First-principles data

tetragonal Al4ZnPt in I41/amd by r²SCAN → absorption of a small sphere in water (400 to 700 nm) 18 μm²/μm³, absorption of a small sphere in water (700 to 1350 nm) 4.9 μm²/μm³